Calculated properties

an O vacancy near the interface of orthorhombic HfO2(100) on amorphous SiO2, 3.0 Å into the orthorhombic HfO2 from interface 1, at a site bonded to 4 Hf by HSE06 (remark: one site in one model; this method missed its lab check) => a_iso (177Hf, atom with the most spin, q = +1) 130.3 MHz
hydroxylated (101) face of α-cristobalite SiO₂ with 4.9 OH nm⁻² present as single silanols, band of the Hf-O stretch of OH bonded to Hf (mixed with the antisymmetric Hf-O stretch of O bonded to two Hf; one mode per cell) at the reacting site after the step Hf-O-H* + HfCl4 → Hf-O-HfCl3* + HCl (earlier: HfCl4 binds at O-H and loses Cl as HCl, then H2O replaces the grafted group's Cl with OH, releasing HCl (three times)), 1.6 nm² per periodic cell by r2SCAN+rVV10 (remark: not checked against measurements; the product may have lower forms; less sure, as it couples to atoms that were held) => infrared intensity per cell for polarization perpendicular to the surface 3.6 km/mol
alpha-Al2O3 in R-3c, interstitial Ru, charge +3, spin 1/2, about C1 symmetry, nucleus: O with 3 Al at 1.86 to 2.11 Å and 1 Ru at 1.93 Å, 1.93 Å from the atom with the most spin by r2SCAN on HSE06 geometries => ¹⁷O CQ -3.30 MHz, Voronoi spin population of the atom 0.068 electrons
pseudomorphic Al0.25Ga0.75N on GaN(0001), N atom (bonded to 3 Ga at 1.87 to 1.98 Å and 1 Al at 1.94 Å; 3.3 Å from the defect's centre; 4.2 Å into the Al0.25Ga0.75N from the interface at the N face (000-1) of GaN) at an N vacancy (charge +3; 4.1 Å into the Al0.25Ga0.75N from the interface at the N face (000-1) of GaN) in a stack by HSE06 ΔSCF (remark: atoms' shifts narrowly missed their lab check; one small model of the interface; the alloy is an ordered stand-in) => N 1s core-level shift (CLS) referenced to the same atom in the defect-free cell 1.36 eV
In-Ga-Zn oxide (amorphous, 2:1:1 metal atomic ratio), O atom (bonded to 2 In, 1 Ga and 1 Zn; 3.24 Å from the defect) at an O vacancy holding one H (charge +1; as H on metal; the missing O was bonded to 1 In, 2 Ga and 1 Zn; nearest metals Ga at 1.8 Å, Zn at 1.8 Å, In at 2.2 Å, Ga at 2.9 Å and In at 3.7 Å) by HSE06 on r2SCAN geometries (remark: such values missed their lab check; a learned potential made the glass) => NQCC C_Q for ¹⁷O 1.98 MHz
isolated Al adatom on Zr(0001) at an A step (square microfacet) by transition-state theory on RPBE with PBEsol's prefactor (remark: the same calculation in r2SCAN+rVV10 missed its lab check on barriers; the program warned about an electronic state; the slab's magnetism may be an artefact) => k_terrace per path for hopping (T = 25 °C) 3.5e+10 s⁻¹, k_terrace per path for hopping (T = 100 °C) 8.9e+10 s⁻¹
rhombohedral LaAlO₃ in R3̄c, rhombohedral, bismuth-for-aluminum substitution, μ_tot(q = +1) = 1 μB, μ_tot(q = 0) = 0 μB by DD-r2SCAN (remark: one charge is never the lowest (negative U); such barriers missed their lab check, and real ones can be far lower) => classical thermal barrier for electron capture from the 1D configuration-coordinate model, starting charge state +1 1.22 eV, non-radiative electron-capture barrier by Marcus theory, starting from charge state +1 0.50 eV, classical hole-capture energy barrier from the crossing of the configuration-coordinate curves, initial charge 0 1.31 eV, Eb (Marcus), hole capture, q = 0 0.87 eV
interstitial Pt in amorphous W₃₆Si₁₄N₅₀, starting positions at the largest voids, after relaxation, mean over sites by r2SCAN (remark: this method missed its lab check; a learned potential made the glass; the glass settled further at some sites; single hops understate the barrier to diffusion) => smallest single-jump activation barrier 1.26 eV, insertion energy at the transition state of the easiest hop, with respect to bulk Pt 1.78 eV
monoclinic HfO₂ in P2₁/c, monoclinic, silicon-for-hafnium substitution adjacent to an oxygen vacancy defect, 3-fold Hf-coordinated O site, mean distance 2.08 Å, total magnetic moment 0 μB for q = 0 and 1 μB for q = -1 by HISS (remark: this method missed its lab check) => trap level Et − Ev (-/0) 5.21 eV, trap depth Ec − Et (-/0) 1.37 eV
transition state of the gas-phase oxidative addition Rh(Me-amd)(CO)2 + CH3OH → RhH(Me-amd)(CH3O)(CO)2, singlet path; Me-amd: N,N'-dimethylacetamidinate by ωB97X-D3(BJ) => unsigned imaginary frequency νi 1249 cm^-1, Hirshfeld charge of the first reactant fragment 0.19 e
(110) surface of tantalum carrying 7.3 F per nm² on the terrace, etch step *TaOF2 + *F → TaOF3(g) (the Ta is an adatom, and takes F from the terrace), 1.23 nm² slab cell by r2SCAN+rVV10 (remark: not checked against measurements) => energy of reaction with the products at infinite separation 3.45 eV, reaction energy excluding product desorption 0.51 eV, product desorption energy 2.93 eV, reaction energy to the adsorbed product in its lowest form found 0.02 eV, product desorption energy from the most stable adsorption geometry found 3.43 eV
In-Ga-Zn oxide (amorphous, 1:4:1 metal atomic ratio), Ga atom (bonded to 5 O; to 6 O without the defect; 2.46 Å from the defect) at an O vacancy holding one H (charge +1; as H on metal; the missing O was bonded to 1 In, 1 Ga and 2 Zn; nearest metals Zn at 1.9 Å, Zn at 1.9 Å, In at 2.2 Å, Ga at 2.5 Å and Ga at 3.6 Å) by r2SCAN (remark: not checked against measurements; a learned potential made the glass; without the cell's charged background, about 0.2 eV higher per unit of positive charge; with the core hole its sign may differ) => initial-state contribution to the Ga 1s binding energy shift from the average over Ga atoms in the defect-free film 0.39 eV, Ga 1s binding energy shift without final-state effects, relative to the same atom in the absence of the defect 0.05 eV
beta-Ga₂O₃, iron-for-gallium substitution adjacent to a germanium-for-gallium substitution, charge 0, spin 2, on the Ga site with 4 O at a mean 1.84 Å and the Ga site with 6 O at a mean 2.00 Å, about C1 symmetry, nucleus: O with 2 Ga at 1.81 Å and 1 Fe at 2.00 Å, 2.0 Å from the atom with the most spin by DD-PBE0 on HSE06 geometries => isotropic hyperfine interaction with the oxygen-17 nucleus -13.2 MHz, anisotropic ¹⁷O hyperfine coupling constant b (A∥ = a + 2b) -1.17 MHz, ¹⁷O CQ 5.85 MHz, Voronoi spin population of the atom 0.059 electrons
a-Ga-Zn-O (cation ratio Ga:Zn = 1:2), O atom (bonded to 4 Zn; 3.11 Å from the defect) at an O vacancy (charge +2; the missing O was bonded to 2 Ga and 2 Zn; nearest metals Zn at 2.1 Å, Ga at 2.2 Å, Ga at 2.5 Å, Zn at 2.6 Å and Zn at 3.1 Å) by HSE06 on r2SCAN geometries (remark: such values missed their lab check; a learned potential made the glass; includes a lasting rearrangement of the glass) => NQCC C_Q for ¹⁷O 2.00 MHz
In-Ga-Zn oxide (amorphous, 2:3:1 metal atomic ratio), O atom (bonded to 1 In and 2 Ga; 3.88 Å from the defect) at an O vacancy with one H 2.6 Å away (charge -1; as H on metal; the missing O was bonded to 3 In; the metals nearest to the vacant site are In at 1.5 Å, In at 2.0 Å, In at 2.3 Å, Ga at 3.1 Å and Zn at 3.2 Å) by LAK on r2SCAN geometries (remark: such values missed their lab check; a learned potential made the glass; metals trap two of the electrons, and in HSE06 such forms are almost never as stable as charge +1) => NQCC C_Q for ¹⁷O -5.32 MHz
aqueous cleavage of the Si-O bond of Si(CH₃)₂-O in the ring Si(CH₃)₂O(SiH₂O)₃ (a cluster model of a low-k organosilicate) by HF₂⁻, 3 additional explicit water molecules, 1 M etchant, associative mechanism by ωB97M-V/C-PCM//B3LYP-D4 (remark: this method missed its lab check; in ωB97M-V/SMD it lies below a neighboring minimum, so is no barrier from that side) => G_rel of transition state 2 (H transfer and Si–O bond rupture, 25 °C, zero at the isolated reactants) 73.4 kJ/mol
single Al atom adsorbed at the B step edge (triangular microfacet) of Au(111) by transition-state theory on r2SCAN+rVV10 (remark: this method missed its lab check on barriers; the adatom is metastable, as it's lower once it enters or rearranges the surface; the prefactor is assumed, and may be tenfold off; only a scale, as the barrier is under 3 kT) => frequency per pathway of exchange descent at the step edge at 25 °C 1.8e+12 s⁻¹, frequency per pathway of exchange descent at the step edge at 100 °C 2e+12 s⁻¹, frequency per pathway of exchange descent at the step edge at 250 °C 2.4e+12 s⁻¹, frequency per pathway of exchange descent at the step edge at 400 °C 2.6e+12 s⁻¹
β-SiC, vanadium-for-silicon substitution, 3C polytype, charge -1, spin 1, about Td symmetry, nucleus: V with 4 C at 2.02 Å, part of the defect and with the most spin by PBEsol on HSE06 geometries (remark: not a gapped ground state in this method) => Voronoi spin population of the atom 1.167 electrons
C in Fd-3m, Y on C's site, charge +2, spin 3/2, about C3v symmetry, nucleus: C with 4 C at 1.51 to 1.57 Å and 1 Y at 2.39 Å, 1.51 Å from the atom with the most spin, mean of 3 alike by r2SCAN on HSE06 geometries (remark: the ground state is unsure; in a test radical the isotropic part was over 25% off the all-electron value) => ¹³C isotropic hyperfine parameter a_iso -3.70 MHz, dipolar part of the ¹³C hyperfine interaction, (A∥ − A_iso)/2 0.88 MHz
CH₃(ad) → CH₂(ad) + H(ad) on Al₃Sc(111) (Al/Sc-terminated) with CH₃ precoverage 8.6 nm⁻², slab cell with a surface area of 1.16 nm² by rev-vdW-DF2 => C–H distance in the transition state, breaking bond 1.74 Å, magnitude of the imaginary vibrational wavenumber at the saddle point, slab kept rigid 1126 cm^-1, q_Bader(ads) at the TS -1.42 e, zero-point vibrational energy correction to the forward reaction barrier -0.18 eV
AlN, gold-for-aluminum substitution, charge -2, atom: N with 3 Al at 1.81 Å and 1 Au at 2.29 Å, 2.3 Å from the defect by PBEsol ΔSCF on r2SCAN geometries (remark: such values missed their lab check) => change in nitrogen 1s binding energy from its perfect-crystal value -1.91 eV
Mo in Im-3m, Cu-Cl pair (Cu on Mo's site and Cl on Mo's site), 108-site supercell, 4.12 Å apart, on lattice sites 4.46 Å apart, sharing 3 host neighbours by RPBE on rescaled r2SCAN geometries (remark: the same calculation in r2SCAN missed its lab check on indium's pairs in Cu and Ag) => Eb (positive if bound) 0.038 eV
GaP (F-43m) with Be on 3.12% of the Ga sites (7.7×10²⁰ cm⁻³), periodic array of neutral dopants, at the undoped r2SCAN lattice, no spin-orbit coupling by LAK on r2SCAN geometries (remark: not checked against measurements) => ratio of free-hole concentration to dopant concentration 1
formation of NbSi₂(s), 5 HCHO(g) and 8 HCl(g) from Nb(CH₃O)₅(g), 2 SiCl₄(g) and 3/2 H₂(g) by ωB97M-V with measured sublimation enthalpies and rev-vdW-DF2's formation energy of the solid (remark: this method missed its lab check) => ΔH(298 K) of reaction 11.98 eV